First-principles data

non-crystalline In–Ga–Zn oxide with [In]:[Ga]:[Zn] = 1:1:2, Zn atom (neighbours O at 1.93, 1.97 and 2.01 Å; H at 1.65 Å; nearest metal Zn at 2.77 Å; 1.65 Å from the defect) at interstitial H (charge -1; as H on metal; nearest metals Zn at 1.6 Å, Ga at 1.7 Å, Ga at 3.5 Å, In at 3.5 Å and In at 3.6 Å) by HSE06 on r2SCAN geometries (remark: such values missed their lab check; a learned potential made the glass; usually not the lowest form at this charge) => quadrupole coupling C_Q of ⁶⁷Zn 9.6 MHz, field-gradient asymmetry η 0.47
bare GaSb(110) slab, etch step Br2(g) → 2 Br (each on 1 Ga) (Br2 breaking its Br-Br bond), 1.58 nm² slab model by r2SCAN+rVV10 (remark: its k-points omit Γ, so the gap may be too wide) => highest occupied level of the slab (before the step, relative to vacuum) -5.12 eV, lowest unoccupied level of the slab (before the step, relative to vacuum) -3.79 eV
Pt(CH2CHCH2)(a) → Pt(a) + CH2CHCH2(a) on the (111) face of platinum by harmonic transition-state theory on r2SCAN+rVV10//rev-vdW-DF2 (remark: the same calculation in rev-vdW-DF2 missed its lab check on barriers) => log10 of the forward rate constant in s⁻¹ (200 °C) 5.9, log10 of the forward rate constant in s⁻¹ (300 °C) 7.0, log10 of the forward rate constant in s⁻¹ (400 °C) 7.8, log10 of the backward rate constant in s⁻¹ (300 °C, per site at unit coverages) 9.7
monoclinic HfO2 [No. 14], vacancy–Ca defect pair (V_O–Ca_Hf), ground-state configuration in each charge state by r2SCAN (remark: not checked against measurements) => relaxation volume (charge -1, Fermi level at the valence band top) 6.4 Å³, relaxation volume (charge -1, Fermi level at the conduction band bottom) 5.6 Å³
clean m-ZrO2(-111), F atom (bonded to 2 Zr of the surface) of the adsorbed product of the step WF5* → WF4* + F* (earlier: WF6 dissociates at its bond to F), surface concentration Γ = 0.75 nm⁻² by r2SCAN ΔSCF on r2SCAN+rVV10 geometries (remark: its lab check passed, but had no case like this; the product may have lower forms) => core-level F 1s binding energy (from the vacuum level of the adsorbate-free surface, calibrated to one measured line) 690.06 eV
ZrSiO4 [No. 141], N at the O position (N_O), spin magnetic moments of 1 and 0 μB in charge states 0 and -1, respectively by DD-r2SCAN => mass-weighted displacement ΔQ between the charge states (0/-1) 2.13 amu^½ Å, largest displacement of an atom between the charge states (0/-1) 0.15 Å
gaseous GeCl3(OMe), name: trichloro(methoxy)germane by G0W0@ωB97X-D3(BJ)//ωB97X-D3(BJ) => binding energy of occupied level 1 (counted from the highest, with levels of like energy grouped) 11.5 eV, binding energy of occupied level 2 (counted from the highest, with levels of like energy grouped) 12.1 eV, binding energy of occupied level 3 (counted from the highest, with levels of like energy grouped) 12.1 eV, binding energy of occupied level 4 (counted from the highest, with levels of like energy grouped) 12.3 eV, binding energy of occupied level 5 (counted from the highest, with levels of like energy grouped) 12.8 eV, binding energy of occupied level 6 (counted from the highest, with levels of like energy grouped) 13.2 eV
Si dangling bond (backed by three C) with added SH near the interface of SiO2 on the polar faces of 4H-SiC (model 3), 0.7 Å deep in 4H-SiC, interface 1, Si-face (0001) 4H-SiC/SiO2 by HISS (remark: one site in one model; one charge is only metastable; a lower structure may be missing; the passivant also bonds to other atoms; its rebonding leaves an atom further out short of a bond; its depth differs with its charge; the same calculation in HSE06 missed its lab check) => transition level above valence band of 4H-SiC (+2/0) -0.03 eV
the gas-phase protolysis MnCp2 + PH3 → Mn(PH2)Cp + CpH by transition-state theory with Eckart tunneling on PW6B95-D3(BJ)//ωB97X-D3(BJ) (remark: the same calculation in ωB97M-V missed its lab check on rates; a ground state's spin is unsure) => log10 of the rate constant in cm³ molecule⁻¹ s⁻¹ (100 °C, high-pressure limit) -26.8, log10 of the rate constant in cm³ molecule⁻¹ s⁻¹ (200 °C, high-pressure limit) -23.9, log10 of the rate constant in cm³ molecule⁻¹ s⁻¹ (300 °C, high-pressure limit) -22.0, log10 of the rate constant in cm³ molecule⁻¹ s⁻¹ (400 °C, high-pressure limit) -20.6
reaction [Ce(C5H7O2)(H2O)7]²⁺ + C5H7O2⁻ ⇌ [Ce(C5H7O2)2(H2O)4]⁺ + 3 H2O in aqueous solution, ligand, in any protonation state: acetylacetonate by LC-ωPBE-D3(BJ)/SMD//B3LYP-D4 with no outer waters (remark: the same calculation in ωB97M-V/SMD missed its lab check; the method's mean absolute error on like measurements is 10.4 log units) => log10 of the binding constant at 25 °C 12.5
non-crystalline In-Zn oxide of metal composition In:Zn = 5:1, O atom (bonded to 4 In; 2.52 Å from the defect) at an O vacancy holding one H (charge +1; as H on metal; the missing O was bonded to 3 In; nearest metals In at 1.9 Å, In at 2.0 Å, In at 2.1 Å, Zn at 3.5 Å and In at 3.5 Å) by r2SCAN (remark: such values missed their lab check; a learned potential made the glass; the sign means little, as η is near 1) => quadrupole coupling C_Q of ¹⁷O -2.36 MHz, field-gradient asymmetry η 0.94
Ca-Ge codoped zincblende AlN with 16.7% and 16.7% of the cations replaced, respectively, cell and ions relaxed to zero stress, single Al32Ca8Ge8N48 SQS cell by HSE06 on r2SCAN+rVV10 geometries (remark: not checked against measurements) => energy relative to the wurtzite phase 55.7 meV per formula unit